DFT results

Crystal	Space group	Method	Remark	Mixing enthalpy with respect to C2/m Ag3SbTe4 and C2/m Cu3SbTe4 [meV atom⁻¹]
CuAg2SbTe4	Cmmm	HSE12	doubtful: the cell and its end members may not have kept one structure	18.57